DFT results

Formula  Space group  Method  Density of states N(E) averaged over approximately E_F ± 0.4 eV [states/eV per atom]
MgCdTe₂  No. 123  SCAN  0.291